Crystal  Case  Functional  Remark  Result
GaP  Si_Ga–N_P complex, charge 0, spin 1/2, about Cs symmetry, nucleus: P with 4 Ga at 2.36 to 2.38 Å, 6.13 Å from the atom with the most spin, mean of 2 alike  HSE06  probably depends on the cell's size  net unpaired spin inside the atomic Voronoi polyhedron 0.013 electrons; integrated s spin density inside the atomic PAW sphere 0.004 electrons; p-projected spin magnetization within the atom's PAW sphere 0.004 electrons; d-projected spin magnetization within the atom's PAW sphere 0.001 electrons
InGaZnO4 in the R3m structure with 11.1% Sb occupancy of the Zn positions (dopant density 1.4×10²¹ cm⁻³)  crystal with separate Ga and Zn layers, neutral dopants in a periodic supercell, undoped r2SCAN lattice parameters, C_s site symmetry, without SOC  TASK on r2SCAN geometries  not checked against measurements; another form is close in energy, and other methods may prefer it  calculated ⟨E⟩ − E_v of the impurity band in the bandgap 1.45 eV; calculated minimum energy E_min of the impurity-derived gap states (vs. VBM) 1.19 eV; calculated upper limit of the impurity-induced band of gap states above the valence band maximum (VBM) 1.52 eV; in-gap impurity band (IB) occupancy 100 %; fraction of the in-gap impurity band localized on Sb 30 %; contribution of the atoms neighboring Sb to the in-gap impurity band 51 %